Benchmark for PbCu2(SeO3)3 (P-1)

Density. Calculations give 5.54 g/cm³ with r²SCAN+U and 5.53 g/cm³ with DFT-r2SCAN. Measurements give 5.61 g/cm³ (triclinic, single crystal, calculated from X-ray cell).